Calculated properties

Crystal  Symmetry  System  Method  Result
Hf3Pt2NiAl3  P-62m  (10-10) surface, 18.3 Å film  r²SCAN  mean nearest-neighbour distance 2.604 Å; slab thickness between the outermost nuclei 16.80 Å; shortest nearest-neighbor distance 2.439 Å
Zn2CdMgSe4(010) surface  Cm, no. 8  4.1 Å thick film  HSE06  mean nearest-neighbour distance 2.425 Å; slab thickness between the outermost nuclei 2.701 Å; shortest nearest-neighbor distance 2.374 Å
VMoCr2N4(11-20) surface  P-6m2, no. 187  5.5 Å thick film  r²SCAN  mean nearest-neighbour distance 1.911 Å; slab thickness between the outermost nuclei 4.230 Å; shortest nearest-neighbor distance 1.859 Å
Cu2CaGeSe4(100) surface  I-42m, no. 121  6.1 Å thick film  HSE06  mean nearest-neighbour distance 2.425 Å; slab thickness between the outermost nuclei 5.725 Å; shortest nearest-neighbor distance 2.357 Å
NaFe2Sb2  I4/mmm  (100) surface, 3.5 Å film  PBEsol  mean nearest-neighbour distance 2.583 Å; slab thickness between the outermost nuclei 2.795 Å; shortest nearest-neighbor distance 2.299 Å
Co9MoTa2(0001) surface  P-3m1, no. 164  18.6 Å thick film  r²SCAN  mean nearest-neighbour distance 2.482 Å; slab thickness between the outermost nuclei 16.47 Å; shortest nearest-neighbor distance 2.401 Å
Ag2LaMg(10-10) surface  P63/mmc, no. 194  8.3 Å thick film  r²SCAN  mean nearest-neighbour distance 2.904 Å; slab thickness between the outermost nuclei 6.542 Å; shortest nearest-neighbor distance 2.790 Å
ZnLa2Si(010) surface  P21/m, no. 11  10.3 Å thick film  r²SCAN  mean nearest-neighbour distance 2.819 Å; slab thickness between the outermost nuclei 8.380 Å; shortest nearest-neighbor distance 2.495 Å
MgCa4(110) surface  P-421c, no. 114  5.0 Å thick film  r²SCAN  mean nearest-neighbour distance 3.554 Å; slab thickness between the outermost nuclei 3.031 Å; shortest nearest-neighbor distance 3.537 Å
CoNi3Cu4  R3m  (11-20) surface, 3.7 Å film  r²SCAN  mean nearest-neighbour distance 2.368 Å; slab thickness between the outermost nuclei 2.443 Å; shortest nearest-neighbor distance 2.144 Å
PtRuHfSi2(100) surface  I-4m2, no. 119  7.9 Å thick film  r²SCAN  mean nearest-neighbour distance 2.418 Å; slab thickness between the outermost nuclei 6.712 Å; shortest nearest-neighbor distance 2.306 Å
CuNi3(100) surface  Imm2, no. 44  6.1 Å thick film  PBEsol  mean nearest-neighbour distance 2.375 Å; slab thickness between the outermost nuclei 4.900 Å; shortest nearest-neighbor distance 2.334 Å
AlCu  -  (010) film, about 8 Å thick (on the ordered crystal's own axes), with Ti for the outermost Al  PBEsol  mean nearest-neighbour distance 2.516 Å; z_max − z_min of the atomic positions 6.193 Å; substituent–host nearest-neighbor distance in the film 2.566 Å
AuSrAs(11-20) surface  P-6m2, no. 187  11.0 Å thick film  r²SCAN  mean nearest-neighbour distance 2.741 Å; slab thickness between the outermost nuclei 9.217 Å; shortest nearest-neighbor distance 2.485 Å
scheelite-type BaMoO4  I41/a  (001) surface, 6.3 Å film  HSE06  mean nearest-neighbour distance 1.914 Å; slab thickness between the outermost nuclei 4.940 Å; shortest nearest-neighbor distance 1.736 Å
InY2N(001) surface  Cmcm, no. 63  4.8 Å thick film  r²SCAN  mean nearest-neighbour distance 2.514 Å; slab thickness between the outermost nuclei 2.777 Å; shortest nearest-neighbor distance 2.261 Å
SmSF  P4/nmm  (100) surface, 3.9 Å film  PBEsol  mean nearest-neighbour distance 2.476 Å; slab thickness between the outermost nuclei 2.863 Å; shortest nearest-neighbor distance 2.376 Å
Cu2Ag5(110) surface  I4/mmm, no. 139  10.0 Å thick film  r²SCAN  mean nearest-neighbour distance 2.664 Å; slab thickness between the outermost nuclei 8.285 Å; shortest nearest-neighbor distance 2.390 Å
InCuAu(001) surface  I4/mmm, no. 139  20.4 Å thick film  r²SCAN  mean nearest-neighbour distance 2.699 Å; slab thickness between the outermost nuclei 17.90 Å; shortest nearest-neighbor distance 2.640 Å
PdCsO6I(11-20) surface  P312, no. 149  10.3 Å thick film  HSE06  mean nearest-neighbour distance 1.982 Å; slab thickness between the outermost nuclei 10.69 Å; shortest nearest-neighbor distance 1.756 Å
AgScAs2(101) surface  P4/nmm, no. 129  10.7 Å thick film  r²SCAN  mean nearest-neighbour distance 2.667 Å; slab thickness between the outermost nuclei 9.531 Å; shortest nearest-neighbor distance 2.570 Å
PtK2RbO4(100) surface  I-4m2, no. 119  15.8 Å thick film  r²SCAN  mean nearest-neighbour distance 2.191 Å; slab thickness between the outermost nuclei 14.85 Å; shortest nearest-neighbor distance 1.837 Å
Ag2SrTe2(001) surface  C2/c, no. 15  10.1 Å thick film  HSE06  mean nearest-neighbour distance 2.867 Å; slab thickness between the outermost nuclei 8.035 Å; shortest nearest-neighbor distance 2.690 Å
Rh3Cu7  C2/m  (110) surface, 3.5 Å film  r²SCAN  mean nearest-neighbour distance 2.481 Å; slab thickness between the outermost nuclei 2.623 Å; shortest nearest-neighbor distance 2.448 Å
In6MgCa2  -  (10-10)-oriented film, ~11 Å thick, indexed on the ordered crystal's axes, outermost In replaced by Ga  PBEsol  mean nearest-neighbour distance 2.955 Å; z_max − z_min of the atomic positions 9.094 Å; substituent–host nearest-neighbor distance in the film 2.725 Å
Rb2LiCrI6  P-3m1  (10-10) surface, 6.8 Å film  HSE06  mean nearest-neighbour distance 2.955 Å; slab thickness between the outermost nuclei 4.347 Å; shortest nearest-neighbor distance 2.752 Å
AlPtCa  -  (10-10)-oriented film, ~12 Å thick, indexed on the ordered crystal's axes, outermost Ca replaced by Mg  PBEsol  mean nearest-neighbour distance 2.649 Å; z_max − z_min of the atomic positions 10.24 Å; substituent–host nearest-neighbor distance in the film 2.656 Å
RbScO2  I-42d  (110) surface, 10.5 Å film  HSE06  mean nearest-neighbour distance 2.152 Å; slab thickness between the outermost nuclei 9.020 Å; shortest nearest-neighbor distance 1.831 Å
Cr4InAlC2  P-6m2  (11-20) surface, 4.3 Å film  PBEsol  mean nearest-neighbour distance 2.075 Å; slab thickness between the outermost nuclei 3.280 Å; shortest nearest-neighbor distance 1.844 Å
Ir5Ta4Hf(110) surface  P4/mmm, no. 123  4.1 Å thick film  r²SCAN  mean nearest-neighbour distance 2.647 Å; slab thickness between the outermost nuclei 2.323 Å; shortest nearest-neighbor distance 2.592 Å
Ga4InSb5(100) surface  Imm2, no. 44  8.8 Å thick film  HSE06  mean nearest-neighbour distance 2.666 Å; slab thickness between the outermost nuclei 7.321 Å; shortest nearest-neighbor distance 2.635 Å
Cu4Pd5(110) surface  I4/mmm, no. 139  17.0 Å thick film  r²SCAN  mean nearest-neighbour distance 2.621 Å; slab thickness between the outermost nuclei 15.26 Å; shortest nearest-neighbor distance 2.571 Å